Formula & Space group & Functional & Second-order elastic constant C33 [GPa] & Second-order elastic constant C44 [GPa] & Second-order elastic constant C66 [GPa] \\
\hline
Re2P & Pnma & HSEsol & 584 & 254 & 213 \\